First-principles data

| Compound | Space group | System | expt. | Method | Result |
|---|---|---|---|---|---|
| perovskite CsCaH3 | #221 | - | - | r²SCAN | volume 19.5 Å³/atom |
| RhBr3 | #12 | - | - | r²SCAN+rVV10, averaged at 300 K | mean hole mass 1.97 mₑ |
| SbTeI | #160 | - | - | r²SCAN+rVV10, averaged at 300 K | mean hole mass 0.64 mₑ |
| KVO3 | #99 | - | KVO3 (Pbcm): size of the birefringence 0.142, refractive index 1.842 (at 589 nm, middle principal value) | r²SCAN, of the electrons alone, at long wavelengths | birefringence 0.988; refractive index 2.512 |
| Cd4Tl3 | R-3m | - | - | r²SCAN | formation energy 0.04 eV/atom |
| Li2TlInO4 | #119 | - | - | r²SCAN, of the electrons alone | refractive index 2.222; birefringence 0.087 |
| CaPbBr4 | #14 | - | - | r²SCAN | electron effective mass 0.99 m_e |
| Cu2P2SeS | #4 | - | - | a learned potential, harmonic, on a structure that the potential relaxed and DFT didn't | lowest optical phonon at Γ (negative if imaginary) by a learned potential 51 cm⁻¹; highest phonon at Γ without the LO shift by a learned potential 501 cm⁻¹; lowest phonon among the waves that double the cell (negative if imaginary) by a learned potential 39 cm⁻¹; most imaginary phonon (negative, or 0 if there is none) by a learned potential 0 cm⁻¹; top of the phonon spectrum by a learned potential 512 cm⁻¹; mean phonon frequency by a learned potential 229 cm⁻¹ |
| Lu2H5 | #166 | - | - | r²SCAN+rVV10, from the optical spectrum | plasma energy of the free electrons 3.98 eV |
| Al2SnI2 | #119 | - | - | r²SCAN+rVV10 | formation energy -0.26 eV/atom |
| Ge3Ir2Te3 | #148 | - | - | r²SCAN+rVV10 | hole mass in the heaviest direction 0.12 mₑ; holes' distance to the next band at their edge 0.97 eV; electrons' least distance to the next band, among the states near their edge 0.00 eV; holes' least distance to the next band, among the states near their edge 0.90 eV; greatest mass of either carrier in any direction 0.41 mₑ |
| rhombohedral Bi2Se3 | - | - | density 7.5 g/cm³ (hexagonal, 298 K) | r²SCAN+D3 | density 7.48 g/cm³; energy above competing phases -73 meV/atom |
| NiHfS2 | #186 | temperature: 300 | - | Boltzmann equation in PET-MAD (on a structure that the potential relaxed and DFT didn't) | free path beyond which half of the heat is carried at 300 K by the Boltzmann equation in a learned potential 85.1 nm |
| LiPdH | #123 | - | - | r²SCAN | magnetic moment 0.00 μB/atom |
| RuAsP | #31 | - | - | HSE | calculated least direct gap 1.69 eV |
| NaAsS2 | #14 | - | - | r²SCAN+rVV10 | formation energy -0.70 eV/atom |